Mo1 S4 W1, sheet by HSE06@PBE -> computed lowest direct bandgap 2.396 eV
In5PAs4 (space group I-4m2), +1.5% uniaxial strain along [110] by r2SCAN -> E(ε) − E(0) 1.046 meV atom⁻¹, uniaxial tensile stress (negative in compression) 0.826 GPa
Al2 C4 Ta5 Ti1 (space group P3m1, #156), -2.4% uniaxial strain along [11-20] by LDA -> average volume per atom 13 Å³ per atom
Al5 Pt1 W2 (space group P4/mmm, #123), on the lattice of W2NiAl5 by r2SCAN -> electronic DOS in a window of about ±0.2 eV centered on the Fermi energy 0.458 states/eV per atom
Ca1 O6 Sr1 Zr2 (space group Imm2, #44) by PBE+U -> average volume per atom 14 Å³ per atom
Cs1 Cu3 S2 (space group P-3m1, #164), -4.5% uniaxial strain along [1-100], other dimensions held by PBE+D3+SOC -> hole effective mass (harmonic mean over directions) 0.651 m_0
As3 Ga6 P2 Sb1 (space group P3m1, #156) by PET-OMat-S (machine-learned potential) -> heat of formation 0.0 eV atom⁻¹
La1 Sc1 Te3 (space group P3m1, #156) by PBE+D3(BJ) (remark: without LO-TO splitting) -> maximum zone-center phonon frequency (no LO-TO splitting) 268 1/cm